Calculated properties

| crystal | system | theory | remark | result |
|---|---|---|---|---|
| the reaction Al(CH3CH(CH2)CH3)3(g) + Ru(EtCp)2(g) → RuAl(s) + 2 cyclo[C(CHCH3)CHCHCHCH](g) + 3/2 CH3CH(CH3)CH3(g) + 3/2 CH3C(CH2)CH3(g) + H2(g) | - | ωB97M-V with measured sublimation enthalpies and rev-vdW-DF2's formation energy of the solid | this method missed its lab check | ΔrH(298 K) 1.46 eV |
| SiO2(101) (α-cristobalite, 4.9 NH2 nm⁻²) | Hf atom (in C9H24HfN3; bonded to 3 N, and to 2 N of the surface) of the adsorbed product of the step N-H* + Hf(NEtMe)4 → N-Hf(NEtMe)3* + HNEtMe, coverage 0.61 × 10¹⁴ cm⁻² | HSE06 ΔSCF on r2SCAN+rVV10 geometries | its lab check passed, but had no case like this; one of several forms of this termination; the surface is metastable, as it has a lower form; its calibration, in a metal, may not carry over; the product may have lower forms; less sure for a transition metal in a compound | Hf 4f7/2 binding energy (referenced to the vacuum level of the adsorbate-free surface, calibrated to one measured line) 19.62 eV |
| a-InGaZnO4 (cooling rate 270 K/ps) | In atom (bonded to 4 O and 1 H; to 4 O without the defect; 1.97 Å from the defect) at interstitial H (charge -1; as H on metal; nearest metals Ga at 1.7 Å, In at 2.0 Å, In at 2.7 Å, Ga at 3.1 Å and Ga at 3.1 Å) | DFT (r2SCAN) | such values missed their lab check, which had only other elements; a learned potential made the glass; usually not the lowest form at this charge | ¹¹⁵In quadrupolar coupling constant C_Q -86 MHz; EFG asymmetry parameter η 0.69 |
| monolayer GaSe-type GaTe on a polar monolayer of α-In2Se3 | 1×1 on 1×1 cells, the polar layer strained to fit, the polar layer's dipole towards GaSe-type GaTe, which lies on its fourfold side | optB86b-vdW | not checked against measurements | calculated VBM–CBM gap 0.9 eV |
| the gas-phase protolysis MoCl5 + HN(CH3)2 → Mo(N(CH3)2)Cl4 + HCl | - | transition-state theory with Eckart tunneling on PBE0-D3(BJ)//ωB97X-D3(BJ) | the same calculation in ωB97M-V missed its lab check on rates | log10 of the high-pressure-limit rate constant (cm³ molecule⁻¹ s⁻¹) at 100 °C -16.9; log10 of the high-pressure-limit rate constant (cm³ molecule⁻¹ s⁻¹) at 200 °C -16.5; log10 of the high-pressure-limit rate constant (cm³ molecule⁻¹ s⁻¹) at 300 °C -16.2; log10 of the high-pressure-limit rate constant (cm³ molecule⁻¹ s⁻¹) at 400 °C -15.9 |
| amorphous In-Ga oxide (In:Ga = 2:1) | O atom (bonded to 2 In and 1 Ga; 2.06 Å from the defect) at an O vacancy holding two H (charge +2; as one H on metal and a hydroxyl; the missing O was bonded to 3 In and 1 Ga; nearest metals In at 2.1 Å, Ga at 2.1 Å, In at 2.4 Å, In at 2.6 Å and In at 3.3 Å) | LAK on r2SCAN geometries | such values missed their lab check; a learned potential made the glass | ¹⁷O quadrupolar coupling constant C_Q 4.97 MHz |
| gaseous Zr(OMe) | name: methoxozirconium | r2SCAN-D4//ωB97X-D3(BJ) | - | quartet–doublet electronic energy gap (EQ − ED) 0.07 eV |
| gas-phase reaction WO2F → WOF + O | - | PBE0-D3(BJ) | not checked against measurements | heat of reaction, ΔH, at 298 K 665.8 kJ mol⁻¹; reaction entropy at 298 K and 1 bar 141 J/(mol K) |
| single molybdenum adatom on Co(0001) whose surface layer is a quarter Ta | - | r2SCAN+rVV10 | this method missed its lab check on metal adatoms; the added element's arrangement is assumed | ΔE_ads from the free atom (negative = exothermic) -4.393 eV |
| an isolated pair of neutral Cr and Co atoms | lowest electronic state found, head-on collision, by centre-of-mass energy | scalar-relativistic MP2 | not checked against measurements; far from CCSD(T), as second order isn't enough | r_min(E = 1 eV) 1.381 Å; r_min(E = 3 eV) 1.314 Å; r_min(E = 10 eV) 1.221 Å; r_min(E = 30 eV) 1.086 Å |
| electron-induced heterolytic cleavage RuOI → RuI⁺ + O⁻ in the gas phase | - | B2GP-PLYP-D3(BJ)//ωB97X-D3(BJ) | not checked against measurements; a ground state's spin is unsure | thermochemical onset at 0 K 11.32 eV |
| pre-reactive complex for gas-phase ligand exchange between SiH3N(CH3)2 and AlCl3 to form SiH2ClN(CH3)2 and AlHCl2 | singlet state | PW6B95-D3(BJ)//ωB97X-D3(BJ) | not checked against measurements | enthalpy minus the summed enthalpies of the isolated reactants, all at 298 K -154.5 kJ mol⁻¹ |